Computed values

- EtSH adsorbed on amorphous Ta2O5 with 4.7 OH per nm², coverage 0.79 per nm², intact: r²SCAN+rVV10 (remark: one small patch, and a learned potential made the glass; the surface is metastable, as it has a lower form) shortest S_ads–Ta_surf bond distance 2.86 Å, maximum change in S–C bond length upon adsorption 0.011 Å